Computed values

With HSE03, we obtain for an atomically thin sheet of Sn2TiS6 an ionization potential of 6.92 eV.
Calculations on a sheet of CrBr3 with LDA yield an ionization potential of 6.36 eV.
With HSE03, we obtain for an atomically thin sheet of CaH4CdO4 an ionization potential of 5.59 eV.
With PBE, we obtain for an atomically thin sheet of Sn3CaO4 (remark: doubtful) an ionization potential of 5.09 eV.
With PBE, we obtain for an atomically thin sheet of CdBrI (isotropic in-plane strain of +1.6%) (remark: doubtful) an ionization potential of 6.75 eV.
With PBEsol, we obtain for an atomically thin sheet of ScLiCl4 an ionization potential of 7.88 eV.
With HSE03, we obtain for a sheet of HfSSe an ionization potential of 6.14 eV.
With PBE, we obtain for an atomically thin sheet of GeSSe (remark: doubtful) an ionization potential of 5.67 eV.